Computed values

PET-OMat-S (machine-learned potential) run on SrCuSn2Ge (No. 107) finished: volume = 24.5 Å³ per atom
r2SCAN meta-GGA run on Pb3SnHf2O9 (P4/mmm), at 1.5 GPa (remark: doubtful) finished: mean electron effective mass = 0.30 electron masses